Within r2SCAN+rVV10, the band of the Hf-N stretch of N bonded to two C and Hf (one mode per cell) at the reacting site after the step (O)2Hf(NEtMe)2* + H2O → (O)2Hf(NEtMe)(OH)* + HNEtMe (earlier: Hf(NEtMe)4 binds at O-H and loses NEtMe as HNEtMe, then the grafted group loses NEtMe as HNEtMe to another O-H) on a-SiO2 (4.1 OH/nm²) (slab model with a cell area of 1.5 nm²) (remark: not checked against measurements; one small patch, and a learned potential made the glass; the product may have lower forms; less sure, as it couples to atoms that were held) is found to have an IR intensity per cell from the dynamic dipole normal to the surface of 0.2 km/mol.